First-principles data

1. wurtzite-type Al0.86Sc0.14N(0001) capacitor with V-terminated VN(111) electrodes at zero bias, 8 cation planes thick, ordered alloy with zigzag chains of the rarer cation, rock-salt VN strained to fit the film, abrupt single-domain model, planes counted from the interface that the polarization points away from: r²SCAN+rVV10 (remark: not checked against measurements) avg. cation Bader charge, cation plane no. 1 2.29 e, avg. cation Bader charge, cation plane no. 2 2.33 e, avg. cation Bader charge, cation plane no. 3 2.33 e, avg. cation Bader charge, cation plane no. 4 2.32 e, avg. cation Bader charge, cation plane no. 5 2.32 e, avg. cation Bader charge, cation plane no. 6 2.33 e
2. HfZrO4 [Pc], C on O's site next to Si on Hf's site, polar orthorhombic phase, Hf and Zr in alternate (001) planes, charge -1, spin 1/2, on the O site with 2 Hf and 2 Zr at a mean 2.19 Å, about C1 symmetry, nucleus: Zr with 6 O at 2.04 to 2.28 Å and 1 C at 2.33 Å, 2.33 Å from the atom with the most spin: hybrid DFT (HSE06) (remark: this charge is never the stable one; the isotropic part is numerically unsure by about 3 MHz; the isotropic part lacks core polarization) ⁹¹Zr Fermi contact term A_iso -29.0 MHz
3. TiSi [Pnma], vacancy-assisted Sn migration, on Si's site, paired with a vacancy of Si, axes b < c < a, rich limits set by the pure elements or spontaneous vacancies, ignoring other compounds: optB86b-vdW on r²SCAN geometries (remark: the same calculation in r2SCAN missed its lab check; diffusion in real samples may be far faster) diffusion activation energy at the equilibrium vacancy concentration under Ti-rich conditions 4.08 eV, diffusion activation energy at the equilibrium vacancy concentration under Si-rich conditions 5.62 eV
4. rutile TiO2, Ir(Ti) center, charge +2, spin 3/2, about D2h symmetry, nucleus: Ir with 6 O at 1.89 to 1.94 Å, part of the defect and with the most spin: DD-PBE0 on HSE06 geometries (remark: transition-metal guests' couplings missed their lab check; much of the isotropic part may be the PAW potential's error; the PAW potential made test molecules' isotropic parts too large; the orbital term is left out, and may be large; the isotropic part lacks core polarization) Fermi contact hyperfine coupling of ¹⁹³Ir -65.5 MHz
5. H/Si(100)-(2×1) at 1 ML coverage (one H on each dimerized Si), band of the Si-H stretch of SiH bonded to three Si (the highest in wavenumber of 3 such; one mode per cell) at the reacting site after the step Si-H* + Ir(acac)3 → Si-Ir(acac)2* + Hacac, 1.2 nm² cell: r²SCAN+rVV10 (remark: the product may have lower forms) average length of the stretching bonds 1.480 Å, longitudinal interatomic force constant (Cartesian IFC) of the bond 16.9 eV/Å²
6. SiC [F-43m], in tension along [211], other stresses relaxed: HSE06 on r²SCAN geometries (remark: the same calculation in r2SCAN missed its lab check) ideal tensile strength estimated at the r2SCAN peak strain 53.9 GPa
7. Sc-site Mn at the commensurate Al3Sc(111)/TiN(111) heterointerface, Ti-terminated on the TiN side, one solute atom per 0.87 nm², matched at 1:4 surface cells, rotated by 0°, TiN strained by -3.4% and -3.4%: DFT (r2SCAN) (remark: not checked against measurements; an idealized interface, with no sites tried inside the TiN; the conductor would break within itself first) free-surface segregation energy E_seg^FS (solute on the TiN fracture surface, referenced to a substitutional site in bulk Al3Sc, negative if bound) 1.26 eV
8. ordered In0.75Al0.25As [P-43m], K(In) center, an ordered alloy: DD-RSH-CAM (remark: a further charge may be stable) maximum stable charge state, q_max 0.00 e, lowest charge state that is stable -2 e